Computed values

Calculations on outward diffusion of C at the Pd(100) surface (1.6 C atoms/nm², from its most stable site 2.15 to 4.3 Å deep to that up to 2.15 Å deep) with r2SCAN+rVV10 on rescaled rev-vdW-DF2 geometries yield an effective barrier for the overall process, ZPE not included of 1.14 eV.